Simulation summary

According to CHGNet 0.3.0+D3(BJ) (machine-learned potential), C8H5ClN4 in P-1, no. 2 (+1% biaxial strain in the (001) plane, other dimensions held) has an E(ε) − E(0) of 0.851 meV per atom and an average in-plane stress (σxx + σyy)/2 (tensile > 0) of 0.259 GPa.

According to MACE-MPA-0 (machine-learned potential), GaMgZn2 in Pmma, no. 51 (+2% uniaxial strain along [001]) has an E(ε) − E(0) of 0.988 meV per atom and a σ_uniaxial (tensile > 0) of 0.923 GPa.

According to r2SCAN+D3(BJ), As2SSe2 in R-3m, no. 166 (+1.2% uniaxial strain along [11-20]) has an E(ε) − E(0) of 1.089 meV per atom and a σ_uniaxial (tensile > 0) of 1.338 GPa.

At the PET-OMAD-S (machine-learned potential) level, MoNb2V3 in R-3m, no. 166 (-3% biaxial strain in the (0001) plane) shows an E(ε) − E(0) of 15.94 meV per atom and an average in-plane stress (σxx + σyy)/2 (tensile > 0) of -5.644 GPa.

According to PET-OMat-S (machine-learned potential), Cd4Se5Sn in I4/mmm, no. 139 (+0.75% uniaxial strain along [110]) has an E(ε) − E(0) of 0.375 meV per atom and a σ_uniaxial (tensile > 0) of 0.628 GPa.

According to PET-OMat-S (machine-learned potential), rutile-type IrO2 (+6.75% shear strain between [110] and [001]) has an E(ε) − E(0) of 16.26 meV per atom and a shear stress σs of 7.340 GPa.

According to r2SCAN, In3S4 in Cmmm, no. 65 (-1% uniaxial strain along [010]) (remark: doubtful) has an E(ε) − E(0) of 0.703 meV per atom.

At the EAM (force field) level, CoNi5Pd3Pt in Pm, no. 6 (+3% biaxial strain in the (001) plane, other dimensions held) shows an E(ε) − E(0) of 23.88 meV per atom and an average in-plane stress (σxx + σyy)/2 (tensile > 0) of 9.422 GPa.

According to LDA, ordered Mg0.75Zn0.25O in Pmmm, no. 47 (+1% biaxial strain in the (100) plane) has an E(ε) − E(0) of 2.212 meV per atom and an average in-plane stress (σxx + σyy)/2 (tensile > 0) of 3.834 GPa.

According to PBEsol, AuNiSn8 in C222, no. 21 (-1% biaxial strain in the (001) plane) (remark: doubtful) has an E(ε) − E(0) of 2.178 meV per atom.

According to SevenNet-l3i5+D3(BJ) (machine-learned potential), COSe in R3m, no. 160 (+4.5% biaxial strain in the (10-10) plane) has an E(ε) − E(0) of 2.476 meV per atom and an average in-plane stress (σxx + σyy)/2 (tensile > 0) of 0.215 GPa.

According to r2SCAN, hexagonal La2O3 in P-3m1 (+4.5% shear strain between [1-100] and [0001]) has an E(ε) − E(0) of 6.783 meV per atom and a shear stress σs of 2.950 GPa.